Computed values

r2SCAN meta-GGA gives Ag1 O6 V1 W1 [P$\bar{3}$1c] an electric field gradient V$_{zz}$ at W of 2.70 ×10²¹ V/m², a W quadrupolar asymmetry parameter η$_{Q}$ of 0.00, an electric field gradient V$_{zz}$ at O of 2.66 ×10²¹ V/m², an O quadrupolar asymmetry parameter η$_{Q}$ of 0.60, an absolute value of eQV_zz/h at the oxygen nucleus of 1.65 MHz and a highest NQR transition frequency for O of 0.465 MHz.